Task: estimate the HSE06 result for Hf-site Ba in CdI2-type hafnium disulphide.
Answer: distance from the Ba atom to its nearest neighbour, S (charge +2) 3.08 Å, displacement of the Ba atom from the lattice site (charge +2) 1.99 Å, distance from the Ba atom to its nearest neighbour, S (charge 0) 2.87 Å, displacement of the Ba atom from the lattice site (charge 0) 1.77 Å, distance from the Ba atom to its nearest neighbour, S (charge -2) 2.77 Å and displacement of the Ba atom from the lattice site (charge -2) 1.28 Å

Task: estimate the harmonic transition-state theory on optB88-vdW//rev-vdW-DF2 result for the reaction Ni(tmeda)(C2H5)Cl* → Ni(tmeda)(C2H4)Cl* + H* on Al-terminated Ni2Al3(10-11) (tmeda: tetramethylethylenediamine) (remark: the same calculation in rev-vdW-DF2 missed its lab check on barriers; further bonds break past the saddle).
Answer: log10 of the backward rate constant in s⁻¹ (300 °C, per site at unit coverages) 0.8

Q: What does LC-ωPBE-D3(BJ)/SMD//B3LYP-D4 give for aqueous-phase scission of the silicon–germanium bond in SiH$_2$(OH)-GeH$_3$ (a molecular model for SiGe) by the NH$_2$O⁻ ion (associative attack at 1 molar etchant, with 3 more water molecules included explicitly) (remark: this method missed its lab check)?
A: The Gibbs energy of the product complex relative to the separated reactants (25 °C) is -89.8 kJ/mol.

Q: What does r2SCAN+rVV10//rev-vdW-DF2 give for the reaction RuCl2(CO)3* → RuCl(CO)3* + Cl* on Ru/Si-terminated CsCl-type RuSi(110) precovered with 6.2 CH3 per nm² (0.97 nm² cell) (remark: the same calculation in rev-vdW-DF2 missed its lab check on clean surfaces' barriers; the barrier may be too high, as the path starts above the reactants' lowest state; the saddle has no imaginary mode on a rigid slab; the surface itself rearranges; the layer rearranges into a higher form than its reference, and a lower one may exist)?
A: The energy of the transition state relative to the gas-phase reactant is -1.22 eV and the energy of the transition state less that on the clean surface, both relative to the gas is 1.88 eV.

Q: What does r2SCAN+rVV10//rev-vdW-DF2 give for the reaction NiCp(NO)(g) + 4 N2O(g) → Ni(s) + 5 CO(g) + 5/2 H2(g) + 9/2 N2(g) (remark: this method missed its lab check, putting depositions too far uphill)?
A: The electronic reaction energy is -5.63 eV, the reaction free energy with each gas at 1 bar (200 °C) is -11.55 eV, the reaction free energy with each gas at 1 bar (300 °C) is -12.59 eV and the reaction free energy with each gas at 1 bar (400 °C) is -13.64 eV.

Q: What does r2SCAN+rVV10 give for the band of the twist of CH2 bonded to C and three Ru (mixed with the rock of CH3 bonded to C; 2 modes per cell) at the reacting site after the step ZnEt* → Zn* + Et* (earlier: ZnEt2 dissociates at its bond to Et) on bare ruthenium (0001) substrate (computational cell 1.0 nm² in area) (remark: such values missed their lab check in r2SCAN+rVV10; the product may have lower forms)?
A: The harmonic wavenumber (intensity-weighted mean) is 1357 cm-1 and the harmonic wavenumber with D in place of H is 1004 cm-1.

Q: What does rev-vdW-DF2 give for Ni(dmap)2 adsorbed on Ni/Si-terminated NiSi(111) precovered with 3.9 CH3 per nm² (1.54 nm² cell, dmap: 1-dimethylamino-2-propoxide) (remark: a bond is so stretched that an adsorbate may be little more than its pieces)?
A: The Ni-N bond length within the adsorbate is 2.10 Å.

Q: What does rev-vdW-DF2 give for outward hopping of atomic oxygen at Si-terminated tetragonal MoSi$_2$(112) (8 O adatoms per cell (9.7 nm⁻²), the most weakly bound one resurfacing from its preferred site at most 2.15 Å deep to its preferred surface site while the rest remain adsorbed) (remark: not checked against measurements; the layer reconstructs the surface, and other reconstructions may be lower; a whole plane shifted sideways, so it may depend on the slab's size; metastable, as a structure with a displaced host atom lies over 1 eV lower)?
A: The overall barrier (without zero-point energy) is 0.38 eV, the zero-point correction to the barrier is -0.02 eV and the rate prefactor (300 °C) is 7.2e+12 s⁻¹.

Task: estimate the HSE06 on r2SCAN geometries result for an O atom (bonded to 2 Ga and 1 Zn; 2.54 Å from the defect) at interstitial H (charge -1; as H on metal; nearest metals Ga at 1.5 Å, Zn at 2.4 Å, Ga at 2.5 Å, Ga at 2.9 Å and Ga at 3.3 Å) in Ga-Zn-O in the amorphous phase (Ga:Zn at. ratio 2:1) (remark: such values missed their lab check; a learned potential made the glass; usually not the lowest form at this charge).
Answer: quadrupole coupling C_Q of ¹⁷O 3.53 MHz

Q: What does r2SCAN+rVV10 give for one He atom in boron-doped amorphous silica (4 B per 15 Si, Si$_{30}$B$_8$O$_{72}$ supercell) (at one cell's bottleneck, in a ring of 6 Si, 2 B and 8 O atoms, centred 2.07 Å from the nearest atom of the undisturbed glass, closest contact He to O 2.26 Å, at the transition state) (remark: the glass is a bond-switching model)?
A: The Bader charge of He is -0.02 e, the largest displacement of an atom of the glass is 0.20 Å and the strain energy of the glass is 0.07 eV.

Task: estimate the r2SCAN+rVV10 result for a β-Ga$_2$O$_3$(010) slab in vacuum (10 cation layers, bulk space group C2/m) (indexed using lattice constants 12.2 × 3.0 × 5.8 Å, O-to-N exchange, 2 × (3 O out, 2 N in) per face per lateral cell of 69 Å²) (remark: not checked against measurements; it may have no barrier to the lower form; only metastable).
Answer: mean bond length of N bound to 3 cations (at the face with the higher vacuum level) 1.88 Å, mean Bader charge of N bound to 3 cations (at the face with the higher vacuum level) -1.50 e, mean bond length of O bound to 2 cations (at the face with the higher vacuum level) 1.81 Å, mean Bader charge of O bound to 2 cations (at the face with the higher vacuum level) -1.19 e, mean bond length of O bound to 3 cations (at the face with the higher vacuum level) 1.95 Å and mean Bader charge of O bound to 3 cations (at the face with the higher vacuum level) -1.29 e

Q: What does spin-polarized r2SCAN+rVV10 on geometries relaxed without spin give for a shorted capacitor of polar (Pca21) Hf0.5Zr0.5O2 (001) between V(111) electrodes (8 cation planes thick, ordered alloy, bcc V strained to fit the film, abrupt single-domain model, polarization counted from cubic fluorite) (remark: the same calculation in HSE06 missed its lab check; an electrode reconstructed)?
A: The electron barrier (interface that the polarization points away from) is 1.02 eV, the electron barrier (interface that the polarization points toward) is 1.25 eV, the hole barrier (interface that the polarization points away from) is 3.58 eV and the hole barrier (interface that the polarization points toward) is 3.35 eV.

Q: What does ωB97M-V/SMD//B3LYP-D4 give for the aqueous oxidation of the Si-B bond of SiH2(OH)-BH3⁻ (a cluster model of boron-doped silicon) by H2O2 with F⁻ (3 further explicit waters, etchant at 1 mol/L, its parts already together, one-step oxidation) (remark: this method missed its lab check; continuum solvation is poor at so high a charge)?
A: The Gibbs energy of the reactant complex relative to the separated reactants (25 °C) is 23.9 kJ/mol, the Gibbs energy of the transition state relative to the separated reactants (Si-O forms, B-O forms, Si-B breaks, O-O breaks and H transfer, 25 °C) is 133.2 kJ/mol and the Gibbs energy of the product complex relative to the separated reactants (25 °C) is -463.7 kJ/mol.

Task: estimate the r2SCAN result for a Zn atom (bonded to 4 O; 2.90 Å from the defect) at interstitial H (charge +1; as a hydroxyl; nearest metals Ga at 2.5 Å, In at 2.7 Å, Zn at 2.7 Å, Zn at 2.7 Å and Zn at 2.9 Å) in amorphous InGaZnO_x (In/Ga/Zn molar ratio 1/1/2) (remark: not checked against measurements; a learned potential made the glass; without the cell's charged background, about 0.2 eV higher per unit of positive charge; with the core hole its sign may differ).
Answer: initial-state Zn 1s binding-energy shift (relative to its element's mean in the defect-free film) -0.07 eV and initial-state Zn 1s binding-energy shift (relative to the same atom without the defect) 0.09 eV

Task: estimate the r2SCAN+rVV10 result for SiH$_2$Cl$_2$ on clean Cu(110) (undissociated, 0.93 molecules/nm²) (remark: this method missed its lab check; at best metastable, as a reacted form is lower in r2SCAN+rVV10).
Answer: adsorption energy (negative if bound) -1.38 eV

Task: estimate the DD-r2SCAN result for C on Al's site next to La on Al's site in alpha-Al2O3 (R-3c) (in its lowest form at each charge) (remark: the supercell may bias an open shell's anisotropy; not checked against measurements).
Answer: slope of the formation energy with tensile biaxial strain in the (001) plane (charge +2, Fermi level at the valence band top) -284 meV/%, slope of the formation energy with tensile strain under uniaxial stress along [100] (charge +2, Fermi level at the valence band top, minimum over orientations) -140 meV/% and slope of the formation energy with tensile strain under uniaxial stress along [100] (charge +2, Fermi level at the valence band top, maximum over orientations) -32 meV/%

Task: estimate the LAK on r2SCAN geometries result for AlAs (F-43m) with Te on 3.12% of the As sites (6.8×10²⁰ cm⁻³) (periodic array of neutral dopants, at the undoped r2SCAN lattice, no spin-orbit coupling) (remark: the same calculation in HSE06 missed its lab check).
Answer: Fermi level above the valence band edge 2.453 eV, optical effective mass of the electrons 0.432 m_e and unscreened plasma energy 1.48 eV

Task: estimate the HISS result for Zn-site Li neighboring F in an interstitial position in IGZO (P2/m) (cation-ordered structure, total magnetic moment 2 μB for q = 0 and 1 μB for q = -1) (remark: the same atoms are lower as another defect; such barriers missed their lab check, and real ones can be far lower).
Answer: Marcus capture barrier (electron capture at charge 0) 0.19 eV and Marcus capture barrier (hole capture at charge -1) 0.00 eV

Q: What does RPBE//r2SCAN+rVV10 give for the reaction HF(g) → F(surface) + 1/2 H2(g) on initially bare Rh(111), after adsorbing 12.1 F per nm² (0.75 nm² cell) (remark: r2SCAN+rVV10 missed its lab check; a rebuilt layer, which a real surface needn't reach; r2SCAN+rVV10's magnetism here may be an artefact)?
A: The mean reaction energy (from zero up to this coverage) is 0.75 eV.

Q: What does r2SCAN give for H$_\text{i}$ migration in niobium diboride (P6/mmm) (remark: not checked against measurements; the real crystal is probably full of vacancies, unlike this ideal one)?
A: The migration barrier for diffusion within the (001) plane (without zero-point energy) is 0.38 eV and the migration barrier for diffusion within the (001) plane (with zero-point energy) is 0.36 eV.

Task: estimate the LAK on r2SCAN geometries result for InSb (F-43m) with Ge replacing 3.12% of the In atoms (4.5×10²⁰ cm⁻³) (neutral dopants in a periodic supercell, lattice constants fixed at the undoped r2SCAN+rVV10 values, without SOC) (remark: the same calculation in HSE06 missed its lab check; the sampled k-points may miss some valleys).
Answer: rise of the absorption edge (undoped host with as many electrons in jellium) 0.930 eV, optical effective mass (undoped host with as many electrons in jellium) 0.185 m_e and unscreened plasma energy (undoped host with as many electrons in jellium) 1.83 eV

Q: What does ωB97M-V/SMD//B3LYP-D4 give for aqueous-phase scission of the silicon–nitrogen bond in SiF$_3$-NHCH$_3$ (a molecular model for SiCN) by the HF$_2$⁻ ion (associative attack at 1 molar etchant, with 3 more water molecules included explicitly) (remark: this method missed its lab check)?
A: The electronic energy of the fourth transition state relative to the separated reactants (Si-N breaks) is -125.9 kJ/mol and the electronic energy of the product complex relative to the separated reactants is -190.1 kJ/mol.

Q: What does r2SCAN give for α-Ga2O3 (R-3c) with Cl on 1.04% of the O sites (6.5×10²⁰ cm⁻³) (periodic array of neutral dopants, at the undoped r2SCAN lattice, no spin-orbit coupling) (remark: not checked against measurements)?
A: The Fermi level above the conduction band edge is 0.880 eV.

Task: estimate the PBE0-D3(BJ)/SMD//B3LYP-D4 result for the aqueous AlCl2(H2O)-SbH2 + OH⁻ reaction (Al–Sb cleavage, AlSb cluster model) (3 more waters included explicitly, 1 mol dm⁻³ etchant, proceeds by hydrolysis) (remark: this method missed its lab check; includes the metal's uptake of water; the metal may hold too few waters).
Answer: Gibbs energy of the reactant complex relative to the separated reactants (25 °C) -78.8 kJ/mol, Gibbs energy of the first transition state relative to the separated reactants (Al-Sb breaks, 25 °C) -50.7 kJ/mol, Gibbs energy of the intermediate relative to the separated reactants (with the bond broken and no new group other than water on the metal, 25 °C) -75.6 kJ/mol, Gibbs energy of the second transition state relative to the separated reactants (H transfer, 25 °C) -71.2 kJ/mol and Gibbs energy of the product complex relative to the separated reactants (25 °C) -135.4 kJ/mol